DFT results

- orthorhombic Cs₂KMoBr₃F₃ in Fmm2: HSEsol (remark: doubtful) hole mass (harmonic mean over directions) 5.331 m_e